Computed values

GeTcS3 (P2_1/c, No. 14) by HSE06 → calculated band gap 0.56 eV
Ti5Co2AuC5 (Pmma, No. 51), double counting: fixed, bands: pbesol, kelvin: 600 by PBEsol+DMFT at 600 K with a fixed double counting → share of the density of states projected onto magnetic ions at the poorer gap edge in dynamical mean-field theory (0 if there is no gap or a wide band sets it) 0.00 %
Fr2SrCdAt6 (P-3m1, No. 164) by r2SCAN+rVV10 → ΔH_f -1.28 eV/atom
Ge2As2Te5 (P-3m1, No. 164) by vdW-DF3-opt2 → ΔH_f -0.04 eV/atom
SrZnO (P4/nmm, No. 129) by r2SCAN → magnetization M 0.00 μB per atom
CdSnAs (P6_3mc, No. 186) by r2SCAN+rVV10 → ΔH_f -0.09 eV/atom
FeS (P2/c, No. 13) by r2SCAN → bulk modulus 25 GPa; vs lab value: FeS (troilite): bulk modulus 82 GPa (single crystal, isothermal, diamond-anvil XRD)
CaLa3Mg5 (P4/nmm, No. 129) by r2SCAN → mass density 3.51 g/cm^3, energy above the convex hull of competing phases 9 meV per atom, cohesive energy E_c 2.61 eV/atom, electronic DOS g(E_F) 0.79 per eV per atom
Cu2Hg2SnSe5 (C2, No. 5) by r2SCAN → ΔH_f -0.31 eV/atom
TiFe2Ir3 (P-3m1, No. 164) by r2SCAN → mass density 14.69 g/cm^3, energy above the convex hull of competing phases 109 meV per atom, cohesive energy E_c 6.32 eV/atom, electronic DOS g(E_F) 0.68 per eV per atom
LiCa6Ni5N6 (100) (P2/m, No. 10) by PBEsol → E_surf 1.51 J/m²
HgMn3Te4 (P-4m2, No. 115) by r2SCAN+rVV10 → volume per atom 31.7 Å3/atom
CoRh3O6 (R3) by r2SCAN → mass density 7.67 g/cm^3, cohesive energy E_c 4.79 eV/atom
Cu2TlAs (I-42d, No. 122) by r2SCAN+rVV10 → volume per atom 20.9 Å3/atom
TiGe3 (I4/mmm, No. 139) by r2SCAN → volume per atom 18.4 Å3/atom
BiPO4 (110) (P2_13, No. 198) by r2SCAN → E_surf 0.63 J/m²
Zn3TeSe2O4 (P2_1, No. 4) by r2SCAN+rVV10 → calculated band gap 0.30 eV
Nb3Pd4C3 (P3, No. 143) by r2SCAN → volume per atom 12.9 Å3/atom
Ga2TeF4 (P2_1/c, No. 14) by r2SCAN+rVV10 → volume per atom 16.0 Å3/atom
PbFe4V2O12 (R3m, No. 160) by r2SCAN+U → largest local moment 3.85 μB, spontaneous magnetization 0.00 T, lowest energy among non-FM spin configurations, referenced to FM -185 meV per magnetic atom
MoS2 (P63/mmc) by evGW0 from r2SCAN → evGW0 direct band gap 2.20 eV
Mn4AlSnGe (P4/nmm, No. 129) by r2SCAN → ΔH_f -0.10 eV/atom
AgCuAl2O4 (21-30) (P-6m2, No. 187) by r2SCAN → E_surf 1.39 J/m²
MgHfMn2 (I4/mmm, No. 139) by r2SCAN → volume per atom 17.8 Å3/atom
InMoO6 (C2/m) by r2SCAN+rVV10 → mass density 4.26 g/cm^3, energy above the convex hull of competing phases 64 meV per atom, cohesive energy E_c 4.81 eV/atom
CuFeO2F (P4/nmm) by r2SCAN+U → volume per atom 11.6 Å3/atom
AuIn2GaO5 (C2/m, No. 12) by r2SCAN → ΔH_f -1.57 eV/atom
ZnGeSb2 (Pmma, No. 51) by r2SCAN+rVV10 → magnetization M 0.00 μB per atom
Y2GeTe4 (P1, No. 1) by r2SCAN+rVV10 → calculated direct gap E_g^dir 0.65 eV
HBO2 (100) (P2_12_12_1, No. 19) by r2SCAN+rVV10 → valence band maximum below the vacuum level 7.91 eV
Ni3AuH (Pm-3m) by r2SCAN → volume per atom 10.2 Å3/atom
Co2NiZnGa2 (P-3m1) by r2SCAN → mass density 8.97 g/cm^3, energy above the convex hull of competing phases 18 meV per atom, cohesive energy E_c 3.75 eV/atom, electronic DOS g(E_F) 0.29 per eV per atom